Calculated properties

| Compound | Symmetry | Case | Functional | Remark | Result | measured |
|---|---|---|---|---|---|---|
| CdPd | P4/mmm | r2SCAN-relaxed structure | PBEsol + Boltzmann transport with a constant relaxation time | the same calculation in r2SCAN missed its lab check on Hall coefficients for a constant mean free path; the mean Hall coefficient's sign depends on the scattering that is assumed | low-field Hall coefficient R0 for H ∥ a at T = 295 K -0.330 ×10⁻¹⁰ m³/C; ordinary weak-field Hall coefficient at 295 K with the field along the c axis (negative for electron-like carriers) 1.04 ×10⁻¹⁰ m³/C; directionally averaged low-field Hall coefficient R0 at T = 295 K 0.126 ×10⁻¹⁰ m³/C | - |
| Pd₂Si | P6̄2m | (101̄0) surface, outer planes as cut: Pd/Si/Pd/Pd2Si at depths of 0.0/0.3/0.7/2.2 Å | rev-vdW-DF2 | not checked against measurements | work function Φ 4.95 eV | Pd2Si (P-62m): work function = 5.1 eV |
| gas-phase dissociative ionization e⁻ + GeCl3(OtBu) → GeCl2(OtBu) + Cl⁺ + 2 e⁻ | - | - | ωB97M-V//ωB97X-D3(BJ) | not checked against measurements | thermodynamic threshold (T = 0 K) 16.85 eV | - |
| aqueous conversion of [Ru(C6H12NO4)(H2O)2]²⁺ (octahedral, doublet, ligand bound by 2 alcohol OH, 1 amine N and 1 carboxyl O, protonated at coordinated alcohol O ×2) to [Ru(C6H12NO4)(H2O)3]²⁺ (octahedral, doublet, ligand bound by 1 alcohol OH, 1 amine N and 1 carboxyl O, protonated at alcohol O and coordinated alcohol O) | - | balanced by liquid water; ligand, in any protonation state: bicinate | r2SCAN-D4/SMD//B3LYP-D4 with no outer waters | not checked against measurements | standard Gibbs energy change at 25 °C -6.1 kJ/mol | - |
| gaseous TaCl5(NMe3) | - | name: pentachloro(trimethylamine)tantalum | B2GP-PLYP-D3(BJ)//ωB97X-D3(BJ) | not checked against measurements | vertical ionization potential 10.42 eV; adiabatic ionization energy (cation is a weakly bound complex of fragments) 8.50 eV; E(neutral) − E(anion) with both at the neutral equilibrium geometry 1.83 eV; AEA 2.15 eV; vertical detachment energy of the anion 2.39 eV | - |
| (Li, P)-codoped w-AlN with Li on 8.33% and P on 8.33% of cation sites | - | unstressed single-domain crystal, disorder represented by a single Al₄₀Li₄P₄N₄₈ quasirandom cell | r2SCAN meta-GGA | not checked against measurements | e33 piezoelectric coefficient 1.18 C/m²; e31 piezoelectric coefficient -0.51 C/m²; e15 piezoelectric coefficient -0.25 C/m²; piezoelectric stress constant e31,f of a clamped thin film -0.90 C/m² | - |
| β-ZrF4(-111) | - | reaction Zr(HCOO)* + 3 F* → Zr vacancy + ZrF3(HCOO)(g) at a top Zr atom (originally bonded to 6 F), 1.80 nm² cell | r2SCAN+rVV10 | not checked against measurements | desorption energy (E_des) of the etch product 2.90 eV | - |
| Mo(C₂H₅)Cl₃/Mo(110) | - | - | rev-vdW-DF2 | a bond is so stretched that an adsorbate may be little more than its pieces | C–C bond distance in the adsorbate 1.53 Å; max. Mo-Cl bond length (adsorbate) 2.43 Å | - |